According to rev-vdW-DF2, Hf/N-terminated HfN(100) with adsorbed Hf(HCl)NCl2 has a d_min(Hf–N), adsorbate Hf to surface N of 2.12 angstrom, a nearest-neighbor distance from adsorbate Hf to surface Hf of 2.98 angstrom, a d_min(Cl–Hf), adsorbate Cl to surface Hf of 2.68 angstrom, a d_min(N–Hf), adsorbate N to surface Hf of 2.01 angstrom, a length of the longest Hf-Cl bond within the adsorbed species of 3.14 angstrom and an adsorbate Cl–H bond length of 1.36 angstrom.